Simulation summary

| Compound | Symmetry | Functional | Remark | Result |
|---|---|---|---|---|
| BaAg4Al | P-6m2 | r²SCAN | - | modulus of elasticity in shear 20 GPa; Young's modulus E 55 GPa |
| RbTlCr2V6O16 | P1 | r²SCAN+U | the magnetic order is undecided | maximum local moment m_max 2.39 μB; magnetisation μ0M 0.47 T; E(lowest non-FM order) − E(FM) 1 meV per magnetic atom |